Simulation summary

When the (10-10) surface of 2H-SiC (P63mc) (5.4 Å film, hydrogen-capped) is calculated with optB88-vdW (remark: doubtful: it includes the strain energy of another functional's geometry), the surface energy referenced to the bulk and molecular H₂ is 0.080 J m-2.